When the arsenic vacancy near the interface between HfO2 and Ga-terminated GaAs(001) (1.8 Å into the GaAs from interface 1, the upper cation-terminated (001) face of GaAs against HfO2, at a site bonded to 4 Ga) is calculated with HSE06 hybrid DFT (remark: one site in one model; this method missed its lab check; includes rebonding), the vertical transition level relative to the valence band maximum of GaAs, q = 0 → -1 is 1.28 eV, the ionic relaxation energy in charge state -1 after a vertical transition from charge state 0 is 0.39 eV, the vertical transition level relative to the valence band maximum of GaAs, q = -1 → 0 is 0.52 eV, the ionic relaxation energy in charge state 0 after a vertical transition from charge state -1 is 0.37 eV and the total mass-weighted displacement, 0/-1 is 5.9 amu^½ Å.

We ran HSE06 hybrid DFT on a P vacancy near the interface of pseudomorphic In0.5Ga0.5P on GaAs(001) (6.3 Å into the In0.5Ga0.5P from interface 1, at a site bonded to 2 Ga + 2 In) (remark: one site in one model; one charge is only metastable; this method missed its lab check; includes rebonding) and found that its vertical transition level relative to the valence band maximum of GaAs, q = -1 → -2 is 1.67 eV, its ionic relaxation energy in charge state -2 after a vertical transition from charge state -1 is 0.32 eV, its vertical transition level relative to the valence band maximum of GaAs, q = -2 → -1 is 0.89 eV, its ionic relaxation energy in charge state -1 after a vertical transition from charge state -2 is 0.46 eV and its total mass-weighted displacement, -1/-2 is 10.4 amu^½ Å.

We ran HSE06 hybrid DFT on Ga replacing As near the interface of Al2O3 on As-terminated GaAs(001) (1.5 Å into the GaAs from interface 2, the lower As-terminated (001) face of GaAs against Al2O3, at a site bonded to 1 Al + 1 As + 2 Ga) (remark: one site in one model; this method missed its lab check) and found that its vertical transition level relative to the valence band maximum of GaAs, q = -1 → -2 is 1.18 eV, its ionic relaxation energy in charge state -2 after a vertical transition from charge state -1 is 0.32 eV, its vertical transition level relative to the valence band maximum of GaAs, q = -2 → -1 is 0.57 eV, its ionic relaxation energy in charge state -1 after a vertical transition from charge state -2 is 0.30 eV and its total mass-weighted displacement, -1/-2 is 3.5 amu^½ Å.